Simulation summary

At the r2SCAN + one-dimensional multiphonon theory with HSE06 coupling level, an oxygen-site vacancy in baddeleyite-type hafnium dioxide (O site with Hf coordination number 3 and average bond distance 2.08 Å, supercell moment 1 μB for charge +1, 0 μB for charge 0, metastable atomic arrangement for charge 0) (remark: other routes probably dominate; such values missed their lab check badly, and real capture can be far faster) shows a σn(T = 300 K) for direct multiphonon capture of an electron at a defect of charge +1 of 3.5e-16 cm².